Calculations on BiInAg (Imm2, no. 44) with DFT (PBEsol) yield a volume of 24 Å³/atom.